First-principles data

Crystal  Symmetry  Case  Functional  N(E) within ~0.4 eV of EF [states/eV per atom]
tetragonal Nb2PtPd9  P4/mmm  gold at the palladium position (site 3 of 4), 1 out of 18  MS2  0.580